trigonal MgN₂Ti [No. 156] | GGA-PBEsol | E_f -1.29 eV atom⁻¹
cubic Ge₆O₈Si [No. 216] | SevenNet-0 (machine-learned potential) | E_f -1.57 eV atom⁻¹
Sr4As2ClBr [Imma] | PET-MAD-S 1.6+D3(BJ) (machine-learned potential) | E_f -1.94 eV atom⁻¹
Sc2ZnAl [P4/mmm] | HSE | E_f -0.47 eV atom⁻¹
hexagonal AlMg₂Ru [No. 194] | r²SCAN | E_f -0.23 eV atom⁻¹
Cu4AsN7 [R3] | vdW-DF-C09 (remark: doubtful: it includes the strain energy of another functional's geometry) | E_f 0.33 eV atom⁻¹
MnCoF6 [R-3] | HSE (remark: doubtful: it includes the strain energy of another functional's geometry) | E_f -2.48 eV atom⁻¹
Ba2Hf13O22 [Cmce] | GGA-PBEsol | E_f -3.02 eV atom⁻¹
tetragonal NiRuSc₂ [No. 123] | BEEF-vdW | E_f -0.61 eV atom⁻¹
triclinic Al₃GeSc₂Si [No. 2], P-1 site ordering, fraction of unlike pairs = 0% | r²SCAN | E_f -0.54 eV atom⁻¹
trigonal AlGa₇Te₈ [No. 156] | rSCAN (remark: doubtful: it includes the strain energy of another functional's geometry) | E_f -0.44 eV atom⁻¹
tetragonal Nb₅Te₂ [No. 139] | rev-vdW-DF2 | E_f -0.23 eV atom⁻¹